DFT results

compound, space group, case, method, remark, conduction band minimum below the vacuum level [eV], measured
NiCsI₃(11-20) surface, "P6₃/mmc, No. 194", "outermost layer a half-occupied layer of CsNiI, subsurface I, from the bulk band edges", r2SCAN+U+rVV10, -, 3.49, -
YBiO4, P2/c, "(111) surface, ending in half a plane of O over O, half a plane of O and O, from the bulk band edges", r²SCAN, -, 5.87, -
Ni₃CuO₄(010) surface, "Cmmm, No. 65", "outermost layer O, subsurface 2 Ni, from the bulk band edges", HSE06, -, 2.88, -
barium gallate (BaGa₂O₄), "P6₃22, No. 182", "(0001) facet, outermost layer Ga, subsurface 3 O, from the bulk band edges", HSE06, -, 2.58, -
rocksalt gallium(III) nitride(311) surface, "Fm-3m, No. 225", "outermost layer a half-occupied layer of N, subsurface Ga, from the bulk band edges", r²SCAN, -, 4.90, GaN (P63mc): electron affinity 4.1 eV (n-type)
CuSb2F12, P-1, "(100) surface, ending in F over F, from the bulk band edges", HSE06, -, 6.69, -
LiSrBO3, P21/c, "(100) surface, ending in O over Li, from the bulk band edges", r²SCAN, -, 0.73, -
Al₃GaN₄(011) surface, "Pm, No. 6", "outermost layer Al₂N₂, subsurface GaAlN₂, from the bulk band edges", r²SCAN, -, 2.01, -
PZT 25/75 (Pb₄ZrTi₃O₁₂), "I4mm, No. 107", "(110) facet, outermost layer a half-occupied layer of O, subsurface Pb₂ZrTiO₂, from the bulk band edges", r²SCAN, -, 3.01, -
Ta₇BiO₁₉(0001) surface, "P-6c2, No. 188", "outermost layer a half-occupied layer of O, subsurface O, from the bulk band edges", HSE06, -, 5.73, -
CuDy₃GeS₇(10-10) surface, "P6₃, No. 173", "outermost layer a half-occupied layer of Cu, subsurface 2 S, from the bulk band edges", HSE06, 4f levels left out, 3.27, -
tricalcium tungstate (Ca₃WO₆), "P2₁/c, No. 14", "(010) facet, outermost layer O, subsurface O and CaO, from the bulk band edges", HSE06, -, 2.66, -
ZnCdS₂(100) surface, "Pmc2₁, No. 26", "outermost layer CdS, subsurface ZnS, from the bulk band edges", r²SCAN, -, 4.02, -
Sn₂Zn₂AsP₃(100) surface, "C2, No. 5", "outermost layer a half-occupied layer of AsP, subsurface ZnSn, from the bulk band edges", HSE06, -, 4.08, -
ZnLaPO(102) surface, "P4/nmm, No. 129", "outermost layer ZnO, subsurface P, from the bulk band edges", HSE06, -, 2.82, -
In₂MgSe₂S₂(0001) surface, "R-3m, No. 166", "outermost layer Se, subsurface In, from the bulk band edges", HSE06, -, 4.20, -
cubic perovskite BZO(100) surface, -, "outermost layer ZrO₂, subsurface BaO, from the bulk band edges", r²SCAN, -, 1.91, -
alpha-MnMoO4-type chromium orthovanadate(110) surface, "C2/m, No. 12", "outermost layer O, subsurface O and Cr, from the bulk band edges", HSE06, -, 3.78, -
CoAgPO₄(011) surface, "P-1, No. 2", "outermost layer 2 O, subsurface AgCoP, from the bulk band edges", r2SCAN+U, -, 4.38, -
Sr₆CaZrB₆O₁₈(11-20) surface, "R-3, No. 148", "outermost layer O, subsurface a half-occupied layer of Sr and Sr, from the bulk band edges", HSE06, -, -0.84, -
InBiO₄(010) surface, "P2/c, No. 13", "outermost layer 2 O, subsurface In, from the bulk band edges", HSE06, -, 7.44, -
Ca₄N₂S(001) surface, "Cmcm, No. 63", "outermost layer Ca, subsurface N, from the bulk band edges", HSE06, -, 0.87, -
C₁₂H₁₀Dy₂O₁₆(100) surface, "P-1, No. 2", "outermost layer H, subsurface H, HO (out of DyCHO₃), O (out of HO), H (out of HO), O, DyCO₂ (out of DyCHO₃), H and 2 C, from the bulk band edges", HSE06, 4f levels left out, 1.82, -
SnAg₂SrSe₃S(1-11) surface, "P1, No. 1", "outermost layer 2 Se, subsurface SrAg₂Sn, from the bulk band edges", r2SCAN+rVV10, -, 4.53, -